Computed values

formula & case & functional & remark & ¹⁷O NMR quadrupolar coupling parameter C_Q [MHz] \\
\hline
InGaZnO$_4$ (amorphous, quench rate = 270 K/ps) & O atom (bonded to 1 Ga and 3 Zn; 3.94 Å from the defect) at interstitial H (charge +1; as a hydroxyl; nearest metals Ga at 2.3 Å, Zn at 2.5 Å, Zn at 2.6 Å, Ga at 2.6 Å and Zn at 2.8 Å) & LAK on r2SCAN geometries & such values missed their lab check; a learned potential made the glass; includes a lasting rearrangement of the glass & -2.76 \\